formula	space group	system	method	remark	result
SnVPtS₆	#8	-	r²SCAN+D3(BJ)	-	density ρ 5.141 g/cc; mean nearest-neighbor separation 2.388 Å; cell parameter a 11.65 Å; lattice parameter b 3.517 Å; c-axis length 9.829 Å; angle β between the conventional lattice vectors a and c 116.6 °
MgZn₆O₇	#146	neutral Zn monovacancy (V_Zn) (site 1 of 2), 28 atoms/cell	HSE06	-	net μ_spin per cell 2 μ_B
Mg₄PdZn₂	#166	(0001) slab, 14.4 Å slab	LDA	doubtful: it includes the strain energy of another functional's geometry	surface energy 0.85 J/m^2
Sr₂Pd₄Sn₃As	#115	neutral Sn monovacancy (V_Sn) (4-fold site), 30 atoms/cell	r2SCAN	-	DOS within ~0.4 eV of E_F 0.457 states/eV per atom